DFT results

Q: What does r2SCAN+SOC give for Li2CuTaSe2S2 (Fmm2)?
A: The effective mass of electrons is 0.58 m₀.

Q: What does r2SCAN give for AlGa$_3$In$_2$As$_6$ (P1) (C2 order with 43% unlike pairs)?
A: The energy relative to the C222 ordering is -1.280 meV atom⁻¹.